Simulation summary

short-circuited Pd/PbTiO<sub>3</sub>/Pd heterostructure (tetragonal P4mm film, all layers (001)-oriented), 16 cation planes thick, ending in TiO2 below and PbO above, fcc Pd strained to fit the film, abrupt single-domain model, polarized away from the top interface, at the interface that the polarization points toward by r²SCAN+rVV10 (remark: not checked against measurements) → O(film)–Pd(electrode) contacts per unit interface area 13.3 per nm², shortest contact distance between film O and electrode Pd atoms 2.23 angstrom, average O(film)–Pd(electrode) bond length 2.23 angstrom, Ti(film)–Pd(electrode) contacts per unit interface area 26.6 per nm², shortest contact distance between film Ti and electrode Pd atoms 2.82 angstrom, average Ti(film)–Pd(electrode) bond length 2.82 angstrom
short-circuited Pd/KNbO<sub>3</sub>/Pd heterostructure (tetragonal P4mm film, all layers (001)-oriented), 16 cation planes thick, ending in NbO2 below and KO above, fcc Pd strained to fit the film, abrupt single-domain model, polarized toward the top interface, reached by spontaneous reversal from the opposite polarity, at the interface that the polarization points away from by r²SCAN+rVV10 (remark: not checked against measurements) → O(film)–Pd(electrode) contacts per unit interface area 12.7 per nm², shortest contact distance between film O and electrode Pd atoms 2.19 angstrom, average O(film)–Pd(electrode) bond length 2.19 angstrom, Nb(film)–Pd(electrode) contacts per unit interface area 25.4 per nm², shortest contact distance between film Nb and electrode Pd atoms 3.03 angstrom, average Nb(film)–Pd(electrode) bond length 3.03 angstrom
Pca2_1 Hf<sub>0.5</sub>Zr<sub>0.5</sub>O<sub>2</sub>(111) ferroelectric capacitor with Pd(111) electrodes under short-circuit boundary conditions, 6 cation planes thick, ordered alloy, fcc Pd strained to fit the film, abrupt single-domain model, polarization counted from cubic fluorite, at the interface that the polarization points toward by r²SCAN+rVV10 (remark: not checked against measurements) → O(film)–Pd(electrode) contacts per unit interface area 6.6 per nm², shortest contact distance between film O and electrode Pd atoms 2.06 angstrom, average O(film)–Pd(electrode) bond length 2.11 angstrom, Zr(film)–Pd(electrode) contacts per unit interface area 17.7 per nm², shortest contact distance between film Zr and electrode Pd atoms 2.84 angstrom, average Zr(film)–Pd(electrode) bond length 3.36 angstrom